According to r2SCAN+rVV10, SnHgAg2TeS3 [Cm] has a net spin moment of 0.00 μB per atom. At the BEEF-vdW against the same mixture relaxed again level, Pt5AgSi [P4/mmm] (compare: mixture) shows a BEEF-vdW energy relative to the mixture of competing phases of 35 meV atom⁻¹. At the PBEsol against the same mixture relaxed again level, NbTi2O6 [P-31m] (compare: mixture) shows a ΔE vs. competing-phase mixture (PBEsol) of 49 meV atom⁻¹. Measurements on Zn3As2O8 (phase not stated) find a density of 4.913 g/cm³ (288 K). At the r2SCAN+rVV10 level, Zn3As2O8 [P21/c] shows a crystal density of 4.66 g/cm³, an energy relative to the most stable decomposition products of 14 meV atom⁻¹ and a cohesive energy E_c of 4.17 eV atom⁻¹.